The (10-10) face of Pr5Sn3 in P6_3/mcm (PrSn-terminated, with Pr beneath and, on the other side, Pr-terminated, with Pr and Sn beneath) was studied in r2SCAN meta-GGA, where its mean surface energy equals 0.93 J/m² and its mean tensile surface stress averaged over directions equals 0.7 N/m.

A vacant bromine site (VBr) in indium(III) bromide in R-3 was studied in r2SCAN+rVV10 with HSE06 band edges, where its emission width at 300 K (hole capture at charge -1) equals 0.54 eV.

Within r2SCAN meta-GGA, dilute boron on the silicon site (BSi) in fluorite-type nickel disilicide is found to have a heat of solution at saturation of 1.33 eV and a change of volume of -8.5 Å³ per solute atom.

A chemically disordered alloy of Hf0.381Pt0.619Se2 in P-3m1 was studied in r2SCAN+rVV10, where its formation energy equals -0.81 eV per atom.

Within r2SCAN meta-GGA, the (101) face of V3Cr2Ga in P4/mmm (VCr-terminated, with VGa beneath) is found to have a work function of 3.63 eV.

Within r2SCAN+rVV10, the (100) face of MgInBr3 in Pnma (In-terminated, with Br, Br, Mg, In, Br, Br and Mg beneath) is found to have an outer atoms move out from slab middle (In) of -0.21 Å.

Within r2SCAN meta-GGA, an isolated Zr solute atom in β-tin (remark: it replaces Sn) is found to have a heat of solution from its element of 0.25 eV and a change of volume of -2.3 Å³ per solute atom.

CaEuI4 in P2/m was studied in r2SCAN+rVV10, where its formation energy equals -1.84 eV per atom.